the AgBi2Se3Cl(010) surface (P2_1/m, No. 11) (slab thickness = 6.1 Å) was studied in HSE06, where its ionisation energy equals 5.83 eV.
Within r²SCAN, a neutral Bi-on-Cd antisite defect (next to 6 S) in CdBiS2Cl (C2/m, No. 12) (supercell of 30 atoms) (remark: doubtful) is found to have a net spin magnetization integrated over the cell of 0.996 Bohr magnetons.